anatase TiO2 with 1 Sc for Ti and 1 V for Ti in 16 formula units, lowest arrangement found, stress-free, space group P1, the ideal anatase cell's axes a ≤ b, single domain at 0 K and fixed strain
functional: PBEsol
remark: the same calculation in r2SCAN+rVV10 missed its lab check; the cell is polar, so this may be a frozen ferroelectric's response
lowest principal value of the static dielectric constant κ: 29.4
intermediate principal value of the static permittivity tensor: 57.9
highest principal value of the static permittivity tensor: 69.2

gaseous Se(OH)2, name: dihydroxoselenium
functional: binary-encounter-Bethe (BEB) theory on Hartree-Fock orbitals with an ωB97M-V threshold
remark: not checked against measurements
total electron-impact ionization cross section at 70 eV: 7.14 Å²
total electron-impact ionization cross section at 100 eV: 7.08 Å²
total electron-impact ionization cross section at 200 eV: 5.80 Å²
total electron-impact ionization cross section at 500 eV: 3.49 Å²
total electron-impact ionization cross section at 1000 eV: 2.14 Å²

P42/nmc tetragonal HfO₂, La on 12.5% of cation sites, compensating O vacancies on 3.12% of O sites, fully relaxed, single Hf₂₈La₄O₆₂ SQS
functional: r2SCAN
remark: not checked against measurements; the tetragonal cell is distorted, and is tetragonal only on average; nearer to cubic than to tetragonal
⟨ε∞⟩: 4.66

reaction Mo(N(CH3)2)3(NH2)* → Mo(N(CH3)2)3(NH)* + H* on Mo/N-terminated β-Mo2N(001)
functional: harmonic transition-state theory on RPBE//rev-vdW-DF2
log10 of the rate constant of the forward reaction in s⁻¹ at 200 °C: 4.9
log10 of the rate constant of the forward reaction in s⁻¹ at 300 °C: 6.3
log10 of the rate constant of the forward reaction in s⁻¹ at 400 °C: 7.3
log10 kb (s⁻¹ per site, unit coverages) at 300 °C: 0.7

GaAs, O_{As} defect, q = -1, O relaxed off-site, no electron–phonon scattering, defect density 1e20 cm⁻³
functional: PBEsol (partly with r²SCAN force constants) + T-matrix and Boltzmann transport
remark: the same calculation in r2SCAN missed its lab check on dopants that give free carriers; from a small supercell, whose images affect the defect strongly; rough, as an atom is too loosely held to be harmonic
κ_lat at 300 K with the defects modeled as pure mass disorder: 31.6 W m-1 K-1

amorphous 1:3:2 indium-gallium-zinc oxide, Ga atom (bonded to 4 O; 2.64 Å from the defect) at interstitial H (charge -1; as H on metal; nearest metals Zn at 1.8 Å, In at 1.8 Å, Ga at 2.6 Å, Zn at 2.9 Å and Zn at 3.0 Å)
functional: LAK on r²SCAN geometries
remark: such values missed their lab check; a learned potential made the glass; usually not the lowest form at this charge
quadrupole interaction constant C_Q of the ⁷¹Ga nucleus: -15.9 MHz

OH-terminated α-cristobalite SiO₂(101), 4.9 single SiOH/nm², reaction O-SiH(NMe2)2* + NH3 → O-SiH(NH2)(NMe2)* + HNMe2 (co-reactant's ligand exchange; following O-H* + SiH(NMe2)3 → O-SiH(NMe2)2* + HNMe2; the grafted Si is bonded to one O of the surface), surface cell area 1.63 nm²
functional: r²SCAN+rVV10
new Si-N bond length in the product: 1.74 Å
new H-O bond length in the product: 0.96 Å

chlorine adatom on amorphous InGaZnO₄ with a surface OH density of 6.9 per nm², surface coverage 0.86 /nm²
functional: ωB97M-V//r²SCAN+rVV10
remark: not checked against measurements; one small patch, and a learned potential made the glass; the surface is metastable, as it has a lower form
adsorption energy, negative when adsorption is favourable: -0.97 eV
ΔE_ads relative to ½ Cl₂(g): 0.28 eV

diamond-cubic Ge (space group Fd-3m), Ir on Ge's site, net spin 0 μB at charge +1 and 1 μB at charge 0
functional: DD-r²SCAN
ΔQ in the one-dimensional configuration coordinate diagram (+1/0): 2.28 amu^½ Å
maximum ionic displacement between the +1 and 0 charge states: 0.08 Å

a-Si₃N₄ with an areal density of 4.3 per nm² for NH₂ and 4.3 per nm² for NH, full inhibitor layer of butylamine (bound by BuNH2 → C4H11N*), supercell area 1.16 nm², surface density 1.7 molecules per nm²
functional: r²SCAN+rVV10
remark: this method missed its lab check on layers' densities and losses; another form might fill its gaps; one patch of a glass that a learned potential made; sensitive to the site; the slab has a lower form
mean energy of reaction per molecule: -0.84 eV
ΔE for re-adding the most weakly bound molecule to the layer: -0.66 eV

cristobalite-like GeSe₂ (space group I4̄2d, no. 122), La_{Ge} defect
functional: HSE06
remark: not checked against measurements
q_max (stable charge states): 1 e
lowest stable net charge: -1 e

interstitial nitrogen at the Σ3 (112)[11̄0] symmetric tilt GB in RhAl (CsCl structure type), 0.87 nm² per solute atom
functional: r2SCAN
remark: not checked against measurements
free-surface minus interface segregation energy per solute atom (Rice-Wang, negative = embrittling), with the most stable site on either fracture surface: -0.58 eV
change in work of separation per area, solute in the most favourable surface site on either side of the fracture: -0.11 J m-2
solute segregation energy to the free surface of RhAl, interstitial bulk reference, most favourable site on either fracture surface (negative favours segregation): -2.65 eV